Computed values

When Fe1 P1 S1 [P21/c] (wavelength: 850, thickness: 800, diameter: 10, bias: 2.8, gap: HSE06, bands: semilocal) is calculated with a photodiode's simulation (drift-diffusion, with HSE06's gap and AMSET on r2SCAN's bands), the QE (λ = 850 nm) is 0.00 % and the bandwidth-efficiency product is 0.00 GHz.